## TiAl3 in I4/mmm
rMS-RPBEl results
electronic density of states near the Fermi level (within about 0.4 eV): 0.384 states/eV per atom

## TiTa2Mo5 in I4/mmm, neutral Ti antisite on the Ta site, 32-site supercell
DFT-r2SCAN results
electronic density of states near the Fermi level (within about 0.4 eV): 0.861 states/eV per atom

## Ba2NiSbO6 in I4/mmm
DFT-HSE06 results
electronic density of states near the Fermi level (within about 0.4 eV): 0.136 states/eV per atom

## MgSc3Ir2 in P4/mmm, Ca substitutional on Mg, 1-in-4 replacement
DFT-r2SCAN results
electronic density of states near the Fermi level (within about 0.4 eV): 0.551 states/eV per atom

## Hf4MoWSi4 in P4/m
DFT-r2SCAN results
electronic density of states near the Fermi level (within about 0.4 eV): 0.317 states/eV per atom
modulus of rigidity (Hill average): 121.6 GPa
polycrystalline Young's modulus (Hill): 299.8 GPa
formation energy referenced to the P4/mbm phases of Hf2WSi2 and Hf2MoSi2: -0.189 meV atom⁻¹
VRH Poisson's ratio: 0.233
polycrystalline longitudinal sound velocity: 5.608 km/s

## Sc5Ir6Sn in C2/m, Nb substituting for Sc (site 2 of 3), 1 in 10
r²SCAN+SOC results
electronic density of states near the Fermi level (within about 0.4 eV): 0.302 states/eV per atom

## FeSi-type PtAl
PBEsol+SOC results
electronic density of states near the Fermi level (within about 0.4 eV): 0.230 states/eV per atom

## SrRh6GeAs3 in P-6m2, neutral Rh vacancy (11-fold site), 33-atom cell
BEEF-vdW results
electronic density of states near the Fermi level (within about 0.4 eV): 0.475 states/eV per atom

## CdSn3Te4 in Pm-3m
DFT-HSE06 results
remark: doubtful
electronic density of states near the Fermi level (within about 0.4 eV): 0.086 states/eV per atom

## NiTeBr in P-1
DFT (LDA) results
electronic density of states near the Fermi level (within about 0.4 eV): 0.807 states/eV per atom

## TaWMo2N4 in P-3m1, Ti substitutional on Mo, 1-in-8 replacement
DFT-HSE06 results
electronic density of states near the Fermi level (within about 0.4 eV): 0.260 states/eV per atom

## Y4HfC4N in I4/m
DFT-PBEsol results
electronic density of states near the Fermi level (within about 0.4 eV): 0.587 states/eV per atom
formation energy referenced to the I4/m phases of Y4HfN5 and Y4HfC5: 11.08 meV atom⁻¹

## LaYRu2Zn in Imm2, neutral missing Y atom, 30-site supercell
r²SCAN+SOC results
electronic density of states near the Fermi level (within about 0.4 eV): 0.621 states/eV per atom

## Ni6AlTe2 in Cm, neutral Te interstitial, 36-atom cell
r²SCAN+rVV10 results
electronic density of states near the Fermi level (within about 0.4 eV): 0.647 states/eV per atom

## MnIrCoGe in F-43m, Sn substitutional on Ge, 12.5% Sn doping
DFT-r2SCAN results
electronic density of states near the Fermi level (within about 0.4 eV): 0.254 states/eV per atom
net spin magnetization integrated over the cell: 40.09 μ_B
maximum site-projected spin moment: 3.542 μ_B

## V3GaC2 in P63/mmc
DFT (LDA) results
electronic density of states near the Fermi level (within about 0.4 eV): 0.561 states/eV per atom